First-principles data

Task: estimate the r²SCAN result for the (O_Se–N_Se) defect complex in 2H-tungsten diselenide (2H polytype, at the measured lattice, charge -1, C3v symmetry, local vibrational mode: the 2nd highest of 5, 2-fold degenerate).
Answer: Δω_harm (¹⁴N → ¹⁵N at the defect N) -17.8 1/cm

Task: estimate the r²SCAN result for Si on Y's site next to interstitial O in cubic Y2O3 (Ia-3) (charge -1, C1 symmetry, local vibrational mode: the 4th highest of 5 found about its light atoms) (remark: its lab check passed, but had no case like this).
Answer: ²⁸Si→³⁰Si isotope shift of the harmonic frequency for the defect's Si atom -3.4 1/cm

Task: estimate the r²SCAN result for the (Nᵢ–Si_Ga) defect complex in alpha-gallium nitride (charge +1, Cs symmetry, local vibrational mode: the 5th highest of 11, mostly of atoms other than the defect's N and Si) (remark: may lie within the host's longitudinal optical band).
Answer: Δω_harm (¹⁴N → ¹⁵N at the defect N) -0.7 1/cm and ²⁸Si→³⁰Si isotope shift of the harmonic frequency for the defect's Si atom -1.9 1/cm

Q: What does r²SCAN give for the (O_P–O_P) defect complex in zinc-blende gallium phosphide (charge -2, C1 symmetry, local vibrational mode: the 2nd highest of 5, shared by the defect's O and O) (remark: the cell may be too small)?
A: The ¹⁶O → ¹⁸O isotope shift of the harmonic frequency (both defect O atoms substituted) is -26.6 1/cm.

Q: What does r²SCAN give for the (V_As–C_As) defect complex in cubic aluminum arsenide (charge +2, Cs symmetry, local vibrational mode: the 2nd highest of 8) (remark: the structure may be metastable in r2SCAN)?
A: The harmonic isotopic shift Δν relative to ¹²C on ¹³C labeling of the defect's C atom is -20.0 1/cm.

Q: What does r²SCAN give for the (V_In–N_O) defect complex in IGZO (No. 10) (Ga and Zn ordered in rows, charge +1, C1 symmetry, local vibrational mode: the highest of 3 found about its light atoms) (remark: its lab check passed, but had no case like this; the defect has a further local mode, which wasn't calculated)?
A: The Δω_harm (¹⁴N → ¹⁵N at the defect N) is -20.8 1/cm.

Task: estimate the r²SCAN result for N on As's site next to a vacancy of As in zinc-blende GaAs (F-43m) (charge +3, Cs symmetry, local vibrational mode: the 2nd highest of 3).
Answer: Δω_harm (¹⁴N → ¹⁵N at the defect N) -14.3 1/cm

Task: estimate the r²SCAN result for Al on Ge's site next to interstitial H in alpha-quartz GeO2 (P3121) (charge 0, C1 symmetry, local vibrational mode: the 2nd highest of 6, a bend or wag of H across its bond to O).
Answer: harmonic isotopic shift on replacing ¹⁶O with ¹⁸O at a site 0.98 Å from the defect's H -5.2 1/cm

Task: estimate the r²SCAN result for F on O's site next to a vacancy of Hf in HfSiO4 (I41/amd) (charge -1, C1 symmetry, local vibrational mode: the 3rd highest of 3 found about its light atoms, in a phonon gap) (remark: its lab check passed, but had no case like this; may lie within the host's longitudinal optical band).
Answer: harmonic ¹⁶O → ¹⁸O isotope shift for the defect O atom -8.0 1/cm

Q: What does r²SCAN give for B on Al's site next to Si on Al's site in wurtzite AlN (P63mc) (charge -1, C1 symmetry, local vibrational mode: the 3rd highest of 4, mostly of atoms other than the defect's Si and B, in a phonon gap) (remark: its lab check passed, but had no case like this)?
A: The harmonic vibrational frequency shift on substituting ¹⁰B for the defect's ¹¹B is 0.8 1/cm.

Task: estimate the r²SCAN result for N on O's site next to Zn on Sn's site in rutile SnO2 (P42/mnm) (charge +3, C1 symmetry, local vibrational mode: the 2nd highest of 3, an asymmetric O-N-O stretch) (remark: its lab check passed, but had no case like this).
Answer: Δω_harm (¹⁴N → ¹⁵N at the defect N) -25.5 1/cm and harmonic isotopic shift on replacing ¹⁶O with ¹⁸O at a site 1.27 Å from the defect's N -15.1 1/cm

Q: What does r²SCAN give for the (N_O–Al_Ti) defect complex in anatase titanium dioxide (charge +4, C1 symmetry, local vibrational mode: the 2nd highest of 4, an asymmetric O-N-O stretch) (remark: its lab check passed, but had no case like this; the structure may be metastable in r2SCAN)?
A: The Δω_harm (¹⁴N → ¹⁵N at the defect N) is -26.0 1/cm and the harmonic isotopic shift on replacing ¹⁶O with ¹⁸O at a site 1.27 Å from the defect's N is -18.7 1/cm.